Calculated properties

compound & symmetry & method & ρ [g/cm3] & average nearest-neighbor distance [Å] & lattice parameter along the a axis [Å] & c-axis length [Å] & mean first-shell distance at the Sc site [Å] \\
\hline
In2Sc4N3Sb3 & P3m1 & r2SCAN+rVV10 & 5.280 & 2.355 & 3.456 & 24.84 & 2.726 \\